DFT results

Within r²SCAN ΔSCF on r²SCAN+rVV10 geometries, a C atom (bonded to 2 H, N and C) of intact adsorbed (3-aminopropyl)triethoxysilane on surface of dried amorphous SiO2, with exposed Si atoms under strain and 1.4 free OH per square nanometre (coverage 0.69 per nm²) (remark: its lab check passed, but had no case like this; one small patch, and a learned potential made the glass; the surface is metastable, as it has a lower form) is found to have an EB(C 1s) (adsorbate-free surface E_vac = 0, calibrated to one experimental line) of 292.37 eV.